{"formula": "unmodified copper (111)", "case": "ordered monolayer of the thiol C12H10S (R-SH → RS* + ½ H2, R = biphenyl-4-yl)", "xc": "rev-vdW-DF2", "remark": "not checked against measurements; without the metal adatoms that real thiolates bind; a small difference, which magnifies errors", "ΔE_rxn per additional molecule for a coverage change from 3.64 to 4.55 nm⁻² (exothermic if negative) [eV]": -1.3, "ΔE_rxn per additional molecule for a coverage change from 4.55 to 5.21 nm⁻² (exothermic if negative) [eV]": 1.5}
{"formula": "α-cristobalite SiO2(101) (4.9 single silanols/nm²)", "case": "ordered monolayer of the silanetriol C11H26O3Si (O-H* + R-Si(OH)3 → O-Si(OH)2R* + H2O, R = undecyl)", "xc": "rev-vdW-DF2", "remark": "not checked against measurements; the silanes aren't cross-linked; a small difference, which magnifies errors", "ΔE_rxn per additional molecule for a coverage change from 2.45 to 4.90 nm⁻² (exothermic if negative) [eV]": -1.4}
{"formula": "amorphous Al2O3 with 7.2 OH per nm²", "case": "inhibitor layer of ethanethiol (bound by EtSH + OH* → C2H5S* + H2O), 1.11 nm² cell", "xc": "optB88-vdW//r²SCAN+rVV10", "remark": "r2SCAN+rVV10 missed its lab check on layers' densities and losses; one patch of a glass that a learned potential made; the full layer is unfavourable at 200 °C and 100 Pa; the slab has a lower form", "differential adsorption reaction energy per molecule, 3.6 → 4.5 molecules/nm² (negative = exothermic) [eV]": 0.22, "differential adsorption reaction energy per molecule, 4.5 → 5.4 molecules/nm² (negative = exothermic) [eV]": 0.75}
{"formula": "unmodified molybdenum (110)", "case": "ordered monolayer of the phosphonic acid C11H25O3P (R-PO(OH)2 → RPO3H* + ½ H2, R = undecyl)", "xc": "rev-vdW-DF2", "remark": "not checked against measurements; a small difference, which magnifies errors", "ΔE_rxn per additional molecule for a coverage change from 3.58 to 4.09 nm⁻² (exothermic if negative) [eV]": -4.6, "ΔE_rxn per additional molecule for a coverage change from 4.09 to 4.77 nm⁻² (exothermic if negative) [eV]": -4.4}